DFT results

Compound; Symmetry; Case; measured; Theory; Remark; Result
MnS; I-4m2; -; MnS (α, Fm-3m): ordered moment 5 μB (for Mn, low temperature, neutron diffraction); HSE03; -; highest spin moment of any atom 4.439 μ_B
NiGaO₃; P6₃/mmc; -; -; DFT-HSE06; -; highest spin moment of any atom 1.289 μ_B
Sn2MnSe3S3; Cm; +1.5% biaxial strain in the (001) plane; -; r2SCAN+rVV10; -; highest spin moment of any atom 3.390 μ_B
Bi2FeScO6; P4/mmm; on the lattice of Bi2FeAlO6; -; DFT-HSE06; -; highest spin moment of any atom 0.939 μ_B
Ni₃Zn; I4/mmm; -; -; r2SCAN+SOC; -; "highest spin moment of any atom 0.662 μ_B; maximum on-site orbital magnetic moment (absolute value) 0.067 μ_B"
CuP₂MoSe₆; C2/c; -; -; optPBE-vdW; -; highest spin moment of any atom 2.163 μ_B
La2CoCrO6; R-3; -; -; DFT-HSE06; -; highest spin moment of any atom 2.401 μ_B
W2MnTe4Se2; P3m1; -; -; PBEsol+SOC; not the ground state; "highest spin moment of any atom 2.930 μ_B; maximum on-site orbital magnetic moment (absolute value) 0.068 μ_B"
CuAgBiF₈; Cm; -; -; DFT-r2SCAN; -; highest spin moment of any atom 0.783 μ_B
MnRe₂O₈; P-3m1; +1% biaxial strain in the (0001) plane; -; DFT-PBEsol; not the ground state; highest spin moment of any atom 4.666 μ_B
KMnVF₆; P312; -3% biaxial strain in the (0001) plane, other dimensions held; -; LDA+U; -; highest spin moment of any atom 4.642 μ_B
TlNiAlF6; P312; -; -; DD-RSH-CAM; -; highest spin moment of any atom 1.871 μ_B
RaMoF₆; R-3m; -1% biaxial strain in the (11-20) plane; -; DFT-HSE06; -; highest spin moment of any atom 1.727 μ_B
K2Mn2STeSe; Cm; -; -; DFT-PBEsol; -; highest spin moment of any atom 4.241 μ_B
Mg2MnN3; P-1; -1% uniaxial strain along [001]; -; DFT-HSE06; -; highest spin moment of any atom 1.701 μ_B
SrOsF6; R-3; on the lattice of BaOsF6; -; DFT-HSE06; -; highest spin moment of any atom 1.251 μ_B
Sr₃Fe₂Ge₄O₁₄; C2; -; -; PBE+U; -; highest spin moment of any atom 4.280 μ_B
Mn2Ag2AsS6; C2/m; spins alternating (001) planes; -; DFT-r2SCAN; -; highest spin moment of any atom 3.285 μ_B
AmO2; Fm-3m; +2.25% biaxial strain in the (001) plane, other dimensions held; -; DFT-HSE06; -; "highest spin moment of any atom 4.790 μ_B; E_strained − E_unstrained -63.04 meV/atom; avg. in-plane stress (+ = tension) 10.43 GPa"
Rb₂NaFeBr₆; Fm-3m; -; -; M06-SX; not the ground state; highest spin moment of any atom 4.109 μ_B
H₄CuO₂Cl₂; Pmna; at 2.5 GPa; -; r2SCAN+D3(BJ); -; highest spin moment of any atom 0.662 μ_B
Sr₃MgFe₂O₉; P-3m1; -4.5% biaxial strain in the (0001) plane, other dimensions held; -; vdW-DF-C09; -; highest spin moment of any atom 2.079 μ_B
C₈H₂₄N₆NiO₄; P-1; -; -; mBEEF; -; highest spin moment of any atom 1.572 μ_B
NaAgRuCl₆; P312; -; -; HLE17; doubtful: the cells may be in different spin or electronic states, so their differences needn't come from the stated change; highest spin moment of any atom 1.436 μ_B
CaCePd₂As₂; Pmma; -1.6% uniaxial strain along [001]; -; DFT-PBEsol; -; "highest spin moment of any atom 0.254 μ_B; E_strained − E_unstrained 1.990 meV/atom; applied uniaxial stress (σ > 0 for tension) -1.863 GPa; near-Fermi-level density of states (DOS, window half-width ≈ 0.4 eV) 2.112 states/eV per atom; spin polarization near the Fermi level 15.16 %"
NpCl₃; P6₃/m; +1.5% uniaxial strain along [0001], other dimensions held; -; MS0; -; "highest spin moment of any atom 3.975 μ_B; E_strained − E_unstrained 0.863 meV/atom; applied uniaxial stress (σ > 0 for tension) 1.027 GPa"
CrSCl; P3m1; at 6 GPa; -; HLE17; -; highest spin moment of any atom 3.312 μ_B
SnReSe₄; C2/m; -; -; r2SCAN+rVV10; doubtful; highest spin moment of any atom 1.861 μ_B
CsCrP₂S₇; C2; -; -; PBEsol+SOC; -; "highest spin moment of any atom 2.799 μ_B; maximum on-site orbital magnetic moment (absolute value) 0.023 μ_B"
CoCrH₆; R-3; -; -; SOGGA11; -; highest spin moment of any atom 2.885 μ_B
ordered Mg₁.₅Zn₀.₅VO₄; R-3m; +2.4% uniaxial strain along [0001]; -; TASK; -; highest spin moment of any atom 1.116 μ_B
MnGe₃S₂Te₂; R-3m; -; -; revTPSS; -; highest spin moment of any atom 4.310 μ_B